{"formula": "Zn2SnGeN4", "sg": "Pmn21", "case": "+2.25% (010) biaxial strain, out-of-plane dimension fixed", "xc": "PET-MAD-S 1.6 (machine-learned potential)", "strain energy [meV/atom]": 14.71, "⟨σ_∥⟩ (tension positive) [GPa]": 8.072}
{"formula": "Cs2NaScCl6 double perovskite", "sg": "Fm-3m", "case": "+2% biaxial strain in the (001) plane", "xc": "DFT (r2SCAN)", "strain energy [meV/atom]": 3.303, "⟨σ_∥⟩ (tension positive) [GPa]": 0.860}